First-principles data

Q: What does rev-vdW-DF2//r2SCAN+rVV10 give for the reaction Ru(tmm)(CO)3 → Ru(tmm)(CO)2* + CO (Ru(tmm)(CO)3 = tricarbonyl(trimethylenemethane)ruthenium) on β-Si3N4(0001) with 6.0 OH and 6.0 NH per nm² (1.50 nm² cell) (remark: r2SCAN+rVV10 missed its lab check on barriers; the slab has a lower form)?
A: The activation barrier relative to the adsorbed state is 1.73 eV and the apparent activation energy relative to the separated reactants is 1.23 eV.

Q: What does r2SCAN give for a Zn atom (neighbours O at 1.97, 2.05 and 2.18 Å; H at 1.72 and 1.77 Å; nearest metal Zn at 2.69 Å; 1.7 Å from the defect) at an O vacancy holding two H (charge 0; as two H on metals; the missing O was bonded to 1 Ga and 3 Zn; nearest metals Zn at 1.7 Å, Zn at 1.9 Å, Zn at 2.5 Å, Ga at 3.1 Å and In at 3.4 Å) in non-crystalline InGaZnO4 (remark: not checked against measurements; a learned potential made the glass; with the core hole its sign may differ)?
A: The ΔEB(Zn 1s, initial state) with respect to the pristine-film Zn average is 0.58 eV and the defect-induced initial-state shift in the Zn 1s binding energy of the same atom is 0.44 eV.

Q: What does r2SCAN+rVV10 give for CF3 adsorbed on the clean, buckled-dimer Si(100)-p(2×2) surface (coverage 0.85 per nm², intact) (remark: this method missed its lab check; at best metastable, as a reacted form is lower in r2SCAN+rVV10)?
A: The electronic adsorption energy ΔE_ads, exothermic negative is -2.92 eV.

Task: estimate the rev-vdW-DF2 on r2SCAN+rVV10 geometries result for the reaction Si-CH3 + HF → Si-F + CH4 of one molecule with one Si-CH3 bond in porous low-k organosilicate glass (SiCOH) with two methyl groups per three Si atoms (simulated as Si27C18O45H54) (lowest found in a search over such bonds) (remark: the same calculation in r2SCAN+rVV10 missed its lab check on reaction energies; the glass is a bond-switching model).
Answer: reaction energy (relative to the gas-phase molecule and pristine glass, by-product in the gas phase, negative if exothermic) -1.57 eV

Task: estimate the ωB97M-V//PBE0-D3(BJ) result for the gas-phase reaction Si(NMe2)3(OMe) → SiH(NMe2)3 + HCHO (remark: not checked against measurements).
Answer: reaction enthalpy ΔHr at T = 298 K 207.6 kJ/mol, Gibbs free energy of reaction at 298 K and 1 bar 161 kJ/mol, Gibbs free energy of reaction at 500 K and 1 bar 128 kJ/mol and Gibbs free energy of reaction at 700 K and 1 bar 95 kJ/mol

Task: estimate the rev-vdW-DF2//r2SCAN+rVV10 result for the reaction [I]* + Hf(NMe2)4 → NMe2* + [I]Hf(NMe2)3 (Hf(NMe2)4 = tetrakis(dimethylamido)hafnium) at a full inhibitor layer of iodoethane (bound by EtI → C2H5* + I*; 1.7 per nm²) on amorphous HfO2 with 6.7 OH per 100 Å² of surface (1.19 nm² cell) (remark: not checked against measurements; one patch of a glass that a learned potential made; other bonds change too).
Answer: overall reaction energy, separated reactants to separated products -0.81 eV

Task: estimate the LDA result for Si-doped t-HfO2 (P42/nmc) with 6.25% cation substitution and 3.12% of O sites vacant, the vacancies left uncompensated (stress-free, one quasi-random Hf30Si2O62 cell) (remark: the same calculation in r2SCAN+rVV10 missed its lab check).
Answer: energy relative to the polar orthorhombic Pca2_1 phase 11.4 meV per formula unit

Task: estimate the transition-state theory on r2SCAN+rVV10 result for the reaction MoCl5 → MoCl4* + Cl* at a full inhibitor layer of trimethoxy(propyl)silane (bound by Si(nPr)(OMe)3 → SiC6H15O3* + ½ H2; 1.9 per nm²), less one molecule per cell, on Ru (0001), bare (1.57 nm² cell, gas at 10 Pa) (remark: not checked against measurements; other bonds change too; with estimated vibrations).
Answer: lg(k_rev/s⁻¹), T = 400 °C 7.8

Task: estimate the r2SCAN result for an O atom (bonded to 4 In; 2.71 Å from the defect) at an O vacancy holding one H (charge +1; as H on metal; the missing O was bonded to 4 In; nearest metals In at 2.1 Å, In at 2.2 Å, In at 2.3 Å, In at 2.6 Å and In at 3.5 Å) in amorphous In-Ga-Zn oxide (In:Ga:Zn = 10:1:1) (remark: such values missed their lab check; a learned potential made the glass).
Answer: ¹⁷O QCC (C_Q) -1.28 MHz and quadrupolar asymmetry 0.79

Task: estimate the HSE06 (relaxed in HSE06) result for the F_O defect in a-In-Ga-Zn-O with a cation ratio of In:Ga:Zn = 4:1:1 (at an O site originally bonded to In at 2.12 Å, In at 2.15 Å, In at 2.17 Å, In at 2.20 Å, Fermi level at the conduction band minimum, against ½F2 and ½O2) (remark: a learned potential made the glass; not checked against measurements; one site in one model; includes a lasting rearrangement of the glass).
Answer: formation energy in charge state -1 1.07 eV

Q: What does r2SCAN+rVV10 give for EtSH adsorbed on bare Cu2O(111) (coverage 0.81 per nm², intact) (remark: distant slab atoms move, so it may depend on the cell's size; the surface is metastable, as it has a lower form)?
A: The sum of the net atomic Bader charges over the adsorbate is 0.16 e and the shift in the local vacuum level above the surface upon adsorption is -0.96 eV.

Task: estimate the ωB97M(2)//PBE0-D3(BJ) result for the gas-phase reaction ZrBr4 + H2O → ZrBr3(OH) + HBr (remark: not checked against measurements; the barrier from the reactants' complex may be much higher).
Answer: one-step enthalpic barrier at 298 K, measured from the isolated reactants 24.2 kJ/mol